formula & symmetry & case & functional & remark & result \\
\hline
amorphous In2O3 & - & O atom (bonded to 4 In; 2.92 Å from the defect) at an O vacancy (charge +2; the missing O was bonded to 4 In; nearest metals In at 2.3 Å, In at 2.5 Å, In at 2.5 Å, In at 2.6 Å and In at 3.1 Å) & LAK on r2SCAN geometries & such values missed their lab check; a learned potential made the glass & ¹⁷O C_Q -2.54 MHz \\
ScF3(100) surface at its five-coordinated site & - & ligand transfer F* + SiCl2(CH3)2 → Cl* + SiFCl(CH3)2, which hands Cl to a top Sc atom (originally bonded to 5 F), surface area of 1.62 nm² per cell & r2SCAN+rVV10 & not checked against measurements & adsorption energy before reaction (negative if bound) -0.98 eV; ΔE_rxn (separated reactants → separated products) -0.43 eV; energy of reaction from the isolated reactants to the adsorbed products, without desorption -1.11 eV; energy of the desorbed gaseous product relative to its adsorbed state 0.68 eV \\
gaseous SiMe2(iPr)⁺ & - & singlet, cation of: isopropyldimethylsilicon & ωB97X-D3(BJ) & - & Si Hirshfeld charge 0.68 e; sum of Hirshfeld atomic charges within each CH3 ligand 0.08 e; sum of Hirshfeld atomic charges over the isopropyl group 0.16 e \\
gas-phase reaction SeH(OEt) → SeH2 + MeCHO & - & - & PBE0-D3(BJ) & not checked against measurements & 298 K reaction enthalpy -35.5 kJ mol⁻¹; ΔS_rxn at 298 K and 1 bar 152 J/(mol K) \\
dissociation of adsorbed Mo(OH) into adsorbed MoO and H on Mo/N-terminated β-Mo2N(001) & - & - & rev-vdW-DF2 & this method puts whole depositions too far uphill & reaction energy for separately adsorbed reactants and products -0.45 eV \\
Si2H6 on (2×1) Si0.5Ge0.5(100) with the dimer dangling bonds saturated by hydrogen, one H per dimer atom & - & molecular adsorbate, areal density 0.82 nm⁻² & r2SCAN+rVV10 & one random arrangement of the alloy & shortest adsorbate-surface Si(ads)···H(surf) contact (non-bonded) 2.80 Å; largest change in silicon-silicon bond length on adsorption 0.015 Å; maximum change in Si–H bond length upon adsorption 0.004 Å \\
bare Mo(110) & - & reaction AlEt3 → AlEt2* + Et* (AlEt3 = triethylaluminium), 1.12 nm² cell & r2SCAN+rVV10 & - & dTS(Al–C) of the bond cleaved in the reaction 2.35 Å; lower limit of the transition-state imaginary frequency 76 1/cm \\
amorphous HfO2 surface with OH at an areal density of 6.7 nm⁻² & - & surface Hf atom (bonded to 6 O, and to F of the adsorbate; 3.3 Å below the adsorbate-free surface's top heavy atom) beside intact adsorbed BF3, 0.84 nm⁻² coverage & PBEsol ΔSCF on r2SCAN+rVV10 geometries & its lab check passed, but had no case like this; one small patch, and a learned potential made the glass; its calibration, in a metal, may not carry over; a bond of the surface opens; less sure for a transition metal in a compound & BE(Hf 4f7/2) relative to E_vac of the surface prior to adsorption (single-line experimental calibration) 20.57 eV \\
S substituting for Co at the coincidence interface of Si-terminated CoSi2(111) with Ta-terminated WC-type TaN(0001) & - & substituting for Co 1.8 Å from the interface plane, one solute atom per 0.86 nm², matched at 7:12 surface cells, rotated by 10.9°, TaN strained by -2.2% and -2.2% & r2SCAN meta-GGA & not checked against measurements; an idealized interface, with no sites tried inside the TaN & E_seg vs. substitutional solute in bulk CoSi2 (E_seg < 0: segregation favored) 0.52 eV \\
amorphous InGaZnO4 (cooled at 3 K/ps) & - & O atom (bonded to 2 In and 1 Zn; 3.73 Å from the defect) at interstitial H (charge -1; as a hydroxyl; nearest metals Zn at 2.3 Å, Zn at 2.6 Å, Zn at 2.6 Å, In at 2.7 Å and Zn at 2.9 Å) & r2SCAN meta-GGA & such values missed their lab check; a learned potential made the glass; metals trap two of the electrons, and in HSE06 such forms are almost never as stable as charge +1; includes a lasting rearrangement of the glass & ¹⁷O C_Q 4.74 MHz; EFG tensor asymmetry 0.39 \\
HF on α-cristobalite SiO2(101) with 4.9 single silanols per nm² & - & molecular adsorbate, areal density 0.61 nm⁻² & RPA@PBEsol//r2SCAN+rVV10 & not checked against measurements & E_slab+ads − E_slab − E_ads,free -0.56 eV \\
0.25 ML O(hcp)/Ru(0001)-(2×2) & - & C atom (in C14H17Ru; bonded to 3 C and Ru; one of 2 alike) of the adsorbed product of the step Ru(EtCp)2 → C14H17Ru* + H* (Ru(EtCp)2 dissociates at a C-H bond of an ethyl's CH3), 0.99 nm⁻² coverage & PBEsol ΔSCF on r2SCAN+rVV10 geometries & not checked against measurements; the product may have lower forms; the hole is probably overscreened in this small cell & core-level C 1s binding-energy shift (relative to C bonded to 3 C and Ru in gaseous Ru(EtCp)2, after adding the adsorbate-free surface's work function) 0.04 eV \\
PH adsorbed on Co/Si-terminated CoSi(100) & - & - & optB88-vdW//rev-vdW-DF2 & the same calculation in rev-vdW-DF2 missed its lab check; some starts fell apart, so it may be short-lived & formation energy ΔEf with respect to gaseous PH3 and H2 -1.02 eV \\
wurtzite Ga0.75Sc0.25N with 2.08% Gd on the cation sublattice & - & cell and ions relaxed to zero stress, single Ga35Sc12GdN48 SQS cell & r2SCAN+rVV10 & - & mean Born effective charge of N, ⊥ c -2.79 e; mean BEC of N along c -2.93 e \\
HfC & #225 & one H atom captured by the C monovacancy, H adjacent to 6 Hf, relative to the defect-free crystal and gas-phase H2, pure C as reservoir for the removed C & r2SCAN meta-GGA & not checked against measurements & solution energy without ZPE correction 0.54 eV; ZPE-corrected solution energy 0.54 eV \\
gaseous ZrI3 & - & name: zirconium triiodide & PBE0-D3(BJ)//ωB97X-D3(BJ) & not checked against measurements; a ground state's spin is unsure & adiabatic electron affinity EA_ad 1.82 eV \\
amorphous In-Ga-Zn oxide (In:Ga:Zn = 1:1:4) & - & hydroxyl's H at interstitial H (charge -1; with two electrons trapped on metals) & HSE06 on r2SCAN geometries & such values missed their lab check, which had only other elements; a learned potential made the glass; most sites may ionize in a larger cell; some sites aren't minima in HSE06; some sites include a lasting rearrangement of the glass; most sites are probably less stable than at charge +1 & arithmetic mean of the ²H C_Q magnitudes at 16 sites 0.244 MHz; smallest absolute ²H quadrupole coupling constant C_Q among 16 sites 0.156 MHz; unsigned quadrupolar coupling C_Q of the ²H nucleus, greatest value among 16 sites 0.297 MHz; ²H C_Q magnitude std. dev. (1σ, 16 sites) 0.046 MHz \\
C in place of one Rh atom 4.0 Å below the Rh(110) surface & - & C relaxes off the site & BEEF-vdW on rescaled rev-vdW-DF2 geometries & the same calculation in rev-vdW-DF2 missed its lab check on pure metals & reaction energy for C substitution on the Rh site, consuming CH4(g) and producing 2 H2(g) and Rh(s) 3.36 eV; segregation energy relative to the equivalent site 5.2 Å below the surface (negative if this site is favored) 0.04 eV \\
gas-phase reaction Sn(tBu)(NMe2)3 + H2O → Sn(NMe2)3(OH) + isobutane & - & - & r2SCAN-D4//PBE0-D3(BJ) & not checked against measurements & 298 K reaction enthalpy -58.2 kJ mol⁻¹ \\
an adlayer of CH3O on Ir(111) & - & 1.03 nm² cell & RPBE//rev-vdW-DF2 & - & mean formation energy per adsorbate at 8.7 per nm², referenced to CH4(g), H2O(g) and H2(g) 2.27 eV; mean formation energy per adsorbate at 9.7 per nm², referenced to CH4(g), H2O(g) and H2(g) 2.47 eV; mean formation energy per adsorbate at 10.7 per nm², referenced to CH4(g), H2O(g) and H2(g) 2.65 eV \\
N2H4/Si(100)-(2×1) with NH2 and H on opposite ends of each dimer and every NH2 on the same side of the row & - & molecular adsorbate, areal density 0.85 nm⁻² & r2SCAN+rVV10 & - & sum of the net atomic Bader charges over the adsorbate 0.02 e; vacuum-level change caused by the adsorbate -0.25 eV \\
short-circuited Ti(0001)/ZrO2(111)/Ti(0001) capacitor with a polar Pca2_1 film & - & 6 cation planes thick, hcp Ti strained to fit the film, single domain, polarization counted from cubic fluorite & LDA on r2SCAN+rVV10 geometries & the same calculation in r2SCAN+rVV10 missed its lab check; the electrode is strained by up to 7.4%; an electrode reconstructed; an interface reacted; includes any change in the interface's bonding & ΔΦB for electrons (P away from electrode − P toward electrode) -0.08 eV \\
one Ru-for-Si substitution 0.4 Å deep in TaSi2(10-12) with Si termination & - & - & rev-vdW-DF2 & - & height of the ruthenium atom over the uppermost atoms of the pristine surface -0.26 Å; Ru displacement from the ideal lattice site 0.27 Å; distance from the ruthenium atom to its nearest silicon neighbor 2.45 Å; distance from the ruthenium atom to its nearest tantalum neighbor 2.57 Å; q_Bader(Ru) -0.74 e; maximum displacement of the host atoms 0.48 Å \\
oxygen interstitial near the heterointerface of an amorphous Al2O3 film on amorphous InGaZnO4 & - & 5.3 Å into the amorphous InGaZnO4 from interface 2, bonded to 1 Ga + 1 O + 1 Zn at charge +2, bonded to 1 Ga + 2 In at charge -2 & r2SCAN meta-GGA & one site in one model; not converged with the cell's size; its depth differs with its charge; the same calculation in HSE06 missed its lab check & effective correlation energy U_eff at charge state -1 -0.40 eV \\